crystal  theory  remark  result
SiO2(100) (I-42d)/post-perovskite CaPtO3(010) interface  r²SCAN+rVV10 with HSE06 band edges  -  valence band offset (SiO2 relative to CaPtO3) -0.82 eV; conduction band offset (SiO2 relative to CaPtO3) 3.90 eV
Fm-3m RbF(100) on I-42d CuInSe2(110)  r²SCAN+rVV10 with HSE06 band edges  -  valence band offset (RbF relative to CuInSe2) -3.41 eV; conduction band offset (RbF relative to CuInSe2) 3.59 eV
orthorhombic RuSb2(101)/tetragonal K2PdCl4(001) interface  r²SCAN+rVV10 with HSE06 band edges  -  valence band offset (RuSb2 relative to K2PdCl4) 2.31 eV; conduction band offset (RuSb2 relative to K2PdCl4) -0.22 eV
orthorhombic GeSe(001)/orthorhombic LaGaO3(001) interface  r²SCAN+rVV10 with HSE06 band edges  -  valence band offset (GeSe relative to LaGaO3) 2.85 eV; conduction band offset (GeSe relative to LaGaO3) -1.32 eV
Amm2 BaTiO3(100) on P63/mmc TlInS2(0001)  r²SCAN+rVV10 with HSE06 band edges  -  valence band offset (BaTiO3 relative to TlInS2) -3.09 eV; conduction band offset (BaTiO3 relative to TlInS2) -0.35 eV
tetragonal MgF2(110)/orthorhombic TcP3(100) interface  r²SCAN+rVV10 with HSE06 band edges  -  valence band offset (MgF2 relative to TcP3) -5.92 eV; conduction band offset (MgF2 relative to TcP3) 2.76 eV
tetragonal Si3Ge(112) [diamond structure (110)]/tetragonal InGaP2(112) [zincblende (110)] interface  r²SCAN+rVV10 with HSE06 band edges  not checked against measurements  valence band offset (Si3Ge relative to InGaP2) 0.37 eV; conduction band offset (Si3Ge relative to InGaP2) -0.58 eV
I-42d AgInS2(101) on I-42d ZnSnP2(101), fit 2  r²SCAN+rVV10 with dielectric-dependent hybrid r²SCAN band edges  this method missed its lab check  valence band offset (AgInS2 relative to ZnSnP2) -0.47 eV; conduction band offset (AgInS2 relative to ZnSnP2) -0.49 eV
tetragonal CuAlSe2(110)/tetragonal ZnSiAs2(110) interface  r²SCAN+rVV10 with dielectric-dependent hybrid r²SCAN band edges  not checked against measurements  valence band offset (CuAlSe2 relative to ZnSiAs2) -0.61 eV; conduction band offset (CuAlSe2 relative to ZnSiAs2) 0.18 eV
tetragonal Cu2ZnSnSe4(100)/orthorhombic perovskite BaTiO3(100) interface  r²SCAN+rVV10 with HSE06 band edges  -  valence band offset (Cu2ZnSnSe4 relative to BaTiO3) 1.38 eV; conduction band offset (Cu2ZnSnSe4 relative to BaTiO3) -1.38 eV
columbite-type CaNb2O6(010)/cubic AlP(110) interface  r²SCAN+rVV10 with HSE06 band edges  -  valence band offset (CaNb2O6 relative to AlP) -3.54 eV; conduction band offset (CaNb2O6 relative to AlP) -0.52 eV
layered LiNbO2(0001)/orthorhombic Ca2SnO4(010) interface  r²SCAN+rVV10 with HSE06 band edges  -  valence band offset (LiNbO2 relative to Ca2SnO4) 3.40 eV; conduction band offset (LiNbO2 relative to Ca2SnO4) 1.28 eV
Pnnm In4Se3(010) on Fm-3m MgSe(100)  r²SCAN+rVV10 with HSE06 band edges  -  valence band offset (In4Se3 relative to MgSe) 0.87 eV; conduction band offset (In4Se3 relative to MgSe) -1.05 eV
P-4m2 InGaSb2(100) [zincblende (110)] on F-43m CdTe(110)  r²SCAN+rVV10 with dielectric-dependent hybrid r²SCAN band edges  not checked against measurements  valence band offset (InGaSb2 relative to CdTe) 0.94 eV; conduction band offset (InGaSb2 relative to CdTe) -0.62 eV
γ-KNO3(11-20)/trigonal HfS2(0001) interface  r²SCAN+rVV10 with HSE06 band edges  -  valence band offset (KNO3 relative to HfS2) -0.79 eV; conduction band offset (KNO3 relative to HfS2) 2.42 eV
P-4m2 AlInAs2(112) [zincblende (110)] on I-42d CuAlTe2(110), fit 2  r²SCAN+rVV10 with dielectric-dependent hybrid r²SCAN band edges  not checked against measurements  valence band offset (AlInAs2 relative to CuAlTe2) -0.27 eV; conduction band offset (AlInAs2 relative to CuAlTe2) -0.92 eV
SiO2(100) (I-42d)/rhombohedral BaSnF6(01-12) interface  r²SCAN+rVV10 with HSE06 band edges  -  valence band offset (SiO2 relative to BaSnF6) 0.88 eV; conduction band offset (SiO2 relative to BaSnF6) 0.95 eV
cubic SiGe(110)/cubic AlAs(110) interface  r²SCAN+rVV10 with dielectric-dependent hybrid r²SCAN band edges  not checked against measurements  valence band offset (SiGe relative to AlAs) 1.06 eV; conduction band offset (SiGe relative to AlAs) -0.16 eV
tetragonal CuBSe2(101)/t-HfO2(100) interface  r²SCAN+rVV10 with HSE06 band edges  -  valence band offset (CuBSe2 relative to HfO2) 3.01 eV; conduction band offset (CuBSe2 relative to HfO2) -0.95 eV
orthorhombic InGaN2(010) [wurtzite (10-10)]/orthorhombic CaSc2O4(100) interface  r²SCAN+rVV10 with HSE06 band edges  -  valence band offset (InGaN2 relative to CaSc2O4) 0.99 eV; conduction band offset (InGaN2 relative to CaSc2O4) -2.61 eV
tetragonal InGaAs2(112) [zincblende (110)]/cubic CdSe(110) interface, lattice match 2  r²SCAN+rVV10 with dielectric-dependent hybrid r²SCAN band edges  not checked against measurements  valence band offset (InGaAs2 relative to CdSe) 1.05 eV; conduction band offset (InGaAs2 relative to CdSe) -0.12 eV
F-43m CuCl(110) on I-42d CuAlS2(110)  r²SCAN+rVV10 with HSE06 band edges  this method missed its lab check  valence band offset (CuCl relative to CuAlS2) 0.01 eV; conduction band offset (CuCl relative to CuAlS2) -0.76 eV
F-43m CdTe(110) on F-43m ThNiSn(110)  r²SCAN+rVV10 with HSE06 band edges  -  valence band offset (CdTe relative to ThNiSn) -0.87 eV; conduction band offset (CdTe relative to ThNiSn) 0.19 eV
orthorhombic BaCO3(001)/rhombohedral RbHoO2(0001) interface  r²SCAN+rVV10 with HSE06 band edges  4f levels left out  valence band offset (BaCO3 relative to RbHoO2) -1.21 eV; conduction band offset (BaCO3 relative to RbHoO2) -0.01 eV